At the HSE06 hybrid DFT level, N on O's site with added F near the interface of amorphous SiO2 on amorphous InGaZnO4 (model 2) (3.5 Å into the amorphous InGaZnO4 from interface 1) (remark: one site in one model) shows a net spin moment (charge state -1) of 1 μB and a largest Hirshfeld spin of one atom, on N (charge state -1) of 0.68 μB. According to HSE06 hybrid DFT, Na atom adsorbed on the surface of a freestanding 1T-HfS2 monolayer (remark: a carrier spreads over the cell; such sites, shapes and spins missed their lab check) has a net spin moment (charge 0) of 1 μB, a distance from the Na atom to its nearest neighbour, S (charge 0) of 2.76 Å, a height of the Na atom above the sheet's outer atomic plane (charge 0) of 1.81 Å and a Bader charge of the Na atom (charge 0) of 0.90 e. According to HSE06 hybrid DFT, a Si dangling bond (backed by three Si, a centre of the Pb family) with added Cl near the interface of SiO2 on Si(001) (model 3) (0.9 Å into the Si from interface 1) (remark: one site in one model) has a net spin moment (charge state 0) of 0.00 μB, a length of the Cl atom's shortest bond, to Si (charge state 0) of 2.072 Å and an intrinsic atomic orbital (IAO) charge of the Cl atom (charge state 0) of -0.27 e. According to HSE06 hybrid DFT, interstitial Co inside the layer in free-standing monolayer 2H-WS2 (remark: the same atoms are lower as another defect; such sites, shapes and spins missed their lab check) has a net spin moment (charge 0) of 3 μB, a distance from the Co atom to its nearest neighbour, S (charge 0) of 2.08 Å and a Bader charge of the Co atom (charge 0) of 0.59 e. At the HSE06 hybrid DFT level, free-standing WSi2N4 monolayer with Sn at the Si site (remark: such sites, shapes and spins missed their lab check) shows a net spin moment (charge -2) of 0.0 μB, a distance from the Sn atom to its nearest neighbour, N (charge -2) of 2.16 Å and a Bader charge of the Sn atom (charge -2) of 1.23 e. According to HSE06 hybrid DFT, a Si dangling bond (backed by two N and one O) near the interface of Si2N2O on Si(001) (3.4 Å into the amorphous Si2N2O from interface 2) (remark: one site in one model) has a net spin moment (charge state -1) of 0.00 μB, a length of the Si atom's shortest bond, to O (charge state -1) of 1.708 Å and an intrinsic atomic orbital (IAO) charge of the Si atom (charge state -1) of 1.04 e. According to r2SCAN+rVV10, one Ne atom on free-standing monolayer 1H-WS2 with one S vacancy in the upper face (in its physisorption well on the upper side) has a net spin moment of 0.00 μB. According to HSE06 hybrid DFT, an O vacancy with added H near the interface of amorphous HfO2 on amorphous InGaZn4O7 (1.0 Å into the amorphous HfO2 from interface 1) (remark: one site in one model) has a net spin moment (charge state +1) of 0.00 μB, a length of the H atom's shortest bond, to Zn (charge state +1) of 1.546 Å and an intrinsic atomic orbital (IAO) charge of the H atom (charge state +1) of -0.44 e. At the HSE06 hybrid DFT level, Sn on Hf's site in free-standing monolayer 1T-HfSe2 (remark: such sites, shapes and spins missed their lab check) shows a net spin moment (charge 0) of 0.0 μB, a distance from the Sn atom to its nearest neighbour, Se (charge 0) of 2.70 Å, a Bader charge of the Sn atom (charge 0) of 1.44 e, a net spin moment (charge -1) of 1 μB, a distance from the Sn atom to its nearest neighbour, Se (charge -1) of 2.76 Å and a Bader charge of the Sn atom (charge -1) of 1.26 e. At the HSE06 hybrid DFT level, an O vacancy with 2 neighboring O replaced by 2 N, near the a-Al2O3/a-InGaZn4O7 interface (z = 0.2 Å into amorphous Al2O3, with z = 0 at interface 1) (remark: one site in one model) shows a net spin moment (charge state -1) of 1 μB and a largest Hirshfeld spin of one atom, on Zn (charge state -1) of 0.28 μB. At the HSE06 hybrid DFT level, a C dangling bond (backed by three Si) with N in place of the C near the interface of Al2O3 on 4H-SiC(0001) (1.1 Å inside 4H-SiC from interface 2, Al2O3/4H-SiC on the (000-1) C face) (remark: one site in one model) shows a net spin moment (charge state 0) of 0.00 μB, a length of the N atom's shortest bond, to Si (charge state 0) of 1.771 Å and an intrinsic atomic orbital (IAO) charge of the N atom (charge state 0) of -1.03 e. According to HSE06 hybrid DFT, a Si dangling bond (backed by two Si and one Ge, a centre of the Pb family) near the interface of SiO2 layer on Si0.75Ge0.25(001) strained to match silicon in-plane (at a depth of 0.9 Å in the Si0.75Ge0.25 from interface 1) (remark: one site in one model) has a net spin moment (charge state -1) of 0.00 μB, a length of the Si atom's shortest bond, to Si (charge state -1) of 2.311 Å and an intrinsic atomic orbital (IAO) charge of the Si atom (charge state -1) of -0.28 e. According to HSE06 hybrid DFT, an O vacancy near the interface of HfO2 on Si(001) (0.3 Å into the amorphous HfO2 from interface 1, the upper (001) face of Si against HfO2, at a site bonded to 1 Hf + 2 Si) (remark: one site in one model) has a net spin moment (charge state +2) of 0.00 μB and a shortest distance across the vacancy, Si-Hf (charge state +2) of 4.24 Å. According to rev-vdW-DF2 on r2SCAN+rVV10 geometries, one Br atom on free-standing monolayer h-BN with a divacancy (at the transition state for passing through) (remark: bonds of the sheet break open) has a net spin moment of 1 μB. At the HSE06 hybrid DFT level, Ge_Ga with added H near the a-Al2O3/a-InGa3Zn2O8 interface (z = 2.1 Å into amorphous InGa3Zn2O8, with z = 0 at interface 1) (remark: one site in one model) shows a net spin moment (charge state +2) of 0.00 μB. At the r2SCAN meta-GGA level, an extra Co atom in hydrogenated amorphous silicon carbide (SiC:H) with 42% H (defect charge 0, energetically preferred site of each cell, arithmetic mean over cells) (remark: the glass is a bond-switching model) shows a net spin moment of 1 μB. According to HSE06 hybrid DFT, a vacant O site with NH introduced, near the interface of amorphous HfO2 on amorphous In2O3 (z = 2.0 Å into amorphous HfO2, with z = 0 at interface 1) (remark: one site in one model; the passivant doesn't stay bonded at the defect) has a net spin moment (charge state +2) of 0.00 μB. At the HSE06 hybrid DFT level, substrate-free 1L 2H-MoSe2 with one Hf adatom (remark: the same atoms are lower as another defect; the spin is unsure; such sites, shapes and spins missed their lab check) shows a net spin moment (charge +2) of 2 μB. At the HSE06 hybrid DFT level, an O vacancy with added F near the interface of amorphous Al2O3 on amorphous InGaZnO4 (6.6 Å into the amorphous InGaZnO4 from interface 2) (remark: one site in one model) shows a net spin moment (charge state +1) of 0.00 μB, a length of the F atom's shortest bond, to Ga (charge state +1) of 2.036 Å and an intrinsic atomic orbital (IAO) charge of the F atom (charge state +1) of -0.56 e. According to HSE06 hybrid DFT, H interstitial near the o-Hf0.5Zr0.5O2(100)/a-SiO2 interface (2.7 Å inside a-SiO2 from interface 2, coordinated by 1 O (q = +1) or by 1 Si and 1 Zr (q = -1)) (remark: one site in one model; its depth differs with its charge) has a net spin moment (charge state -1) of 0.00 μB, a length of the H atom's shortest bond, to Si (charge state -1) of 1.623 Å and an intrinsic atomic orbital (IAO) charge of the H atom (charge state -1) of -0.28 e. At the HSE06 hybrid DFT level, O_i point defect near the interface of a-HfO2 on a-SiO2 (1.8 Å into the amorphous HfO2 from interface 2, bonded to 4 Hf at charge +2, bonded to 2 Hf + 1 Si at charge -2) (remark: one site in one model; the defect moves or rebonds away from this site) shows a net spin moment (charge state +2) of 0.00 μB, a length of the O atom's shortest bond, to Hf (charge state +2) of 2.127 Å and an intrinsic atomic orbital (IAO) charge of the O atom (charge state +2) of -0.85 e. At the HSE06 hybrid DFT level, substitutional defect (N2)_S in an unsupported 2H-MoS2 monolayer (remark: the same atoms are lower as another defect; such sites, shapes and spins missed their lab check) shows a net spin moment (charge +1) of 1 μB, a net spin moment (charge 0) of 2 μB and a net spin moment (charge -1) of 1 μB. According to HSE06 hybrid DFT, free-standing BiOCl monolayer with C at the O site (remark: such sites, shapes and spins missed their lab check) has a net spin moment (charge -2) of 0.0 μB, a distance from the C atom to its nearest neighbour, Bi (charge -2) of 2.21 Å and a Bader charge of the C atom (charge -2) of -1.43 e. According to HSE06 hybrid DFT, a Ga vacancy plus added H near the amorphous HfO2/amorphous InGa3Zn2O8 interface (z = 3.0 Å into amorphous InGa3Zn2O8, with z = 0 at interface 1) (remark: one site in one model; the passivant doesn't stay bonded at the defect; its depth differs with its charge) has a net spin moment (charge state +1) of 1 μB, a length of the H atom's shortest bond, to O (charge state +1) of 0.967 Å, an intrinsic atomic orbital (IAO) charge of the H atom (charge state +1) of 0.38 e and a largest Hirshfeld spin of one atom, on O (charge state +1) of 0.48 μB. According to HSE06 hybrid DFT, a-Al2O3/a-SiO2 interface with a nearby oxygen vacancy (3-coordinated site (all Al) in amorphous Al2O3, 2.1 Å away from interface 1) (remark: one site in one model) has a net spin moment (charge state +2) of 0.00 μB and a shortest distance across the vacancy, Al-Al (charge state +2) of 3.22 Å. According to HSE06 hybrid DFT, vacant O site near the boundary between Al2O3 and GaN(0001) (N-face (000-1) GaN/a-Al2O3 interface 2, site 4.7 Å into the Al2O3, bonded to 3 Al) (remark: one site in one model) has a net spin moment (charge state 0) of 0.00 μB and a shortest distance across the vacancy, Al-Al (charge state 0) of 3.08 Å. According to HSE06 hybrid DFT, V_O near the a-Al2O3/β-Ga2O3(-201) interface (3-coordinated site (all Al) in amorphous Al2O3, 2.6 Å away from interface 2) (remark: one site in one model) has a net spin moment (charge state 0) of 0.00 μB and a shortest distance across the vacancy, Al-Al (charge state 0) of 2.68 Å. According to HSE06 hybrid DFT, a gallium dangling bond back-bonded to three nitrogen atoms near the interface of Si3N4 on polar GaN faces (at a depth of 0.6 Å in GaN, measured from interface 1 between its Ga face (0001) and Si3N4) (remark: one site in one model) has a net spin moment (charge state -1) of 0.00 μB, a length of the Ga atom's shortest bond, to N (charge state -1) of 2.112 Å and an intrinsic atomic orbital (IAO) charge of the Ga atom (charge state -1) of 0.21 e. At the HSE06 hybrid DFT level, V_Si near the fully strained Si0.75Ge0.25/Si(001) heterointerface (0.7 Å on the Si side of interface 1, site bonded to 4 Si atoms) (remark: one site in one model) shows a net spin moment (charge state +1) of 1 μB, a shortest distance across the vacancy, Si-Si (charge state +1) of 3.01 Å and a largest Hirshfeld spin of one atom, on Si (charge state +1) of 0.44 μB. At the HSE06 hybrid DFT level, vacant O site near the boundary between Al2O3 and Al0.25Ga0.75N(0001) (Ga-face (0001) Al0.25Ga0.75N/a-Al2O3 interface 1, site 2.7 Å into the Al2O3, bonded to 4 Al) (remark: one site in one model) shows a net spin moment (charge state 0) of 0.00 μB and a shortest distance across the vacancy, Al-Al (charge state 0) of 2.46 Å. According to HSE06 hybrid DFT, V_O near an interface of Hf0.5Zr0.5O2/SiO2/Si(001) (0.4 Å into the amorphous SiO2 from interface 3, the second interface of SiO2 with Hf0.5Zr0.5O2, at a site bonded to 1 Hf + 1 Si + 1 Zr) (remark: one site in one model) has a net spin moment (charge state +1) of 1 μB, a shortest distance across the vacancy, Hf-Zr (charge state +1) of 3.40 Å and a largest Hirshfeld spin of one atom, on Zr (charge state +1) of 0.42 μB. According to r2SCAN meta-GGA, an extra Mo atom in silicon-rich hydrogenated amorphous silicon nitride (SiN:H) with 13% H (charge 0, mean over cells' lowest sites) (remark: the glass is a bond-switching model) has a net spin moment of 1 μB.